First-principles data

HSE06@PBE predicts that the (11-20) trigonal lanthanum yttriate surface (space group P3m1) (7.6 Å film) has a calculated minimum direct energy gap of 4.532 eV.
r²SCAN+D3(BJ) predicts that a sheet of HfZrS4 (space group C2/m) (2 layers) has a calculated minimum direct energy gap of 1.478 eV.
PBE+D3(BJ) predicts that rhombohedral InGaSSe (space group R3m) has a calculated minimum direct energy gap of 0.564 eV.
SCAN predicts that the (010) monoclinic ordered Ag2Se0.5Te0.5 surface (space group Pc) (4.3 Å film) has a calculated minimum direct energy gap of 1.602 eV.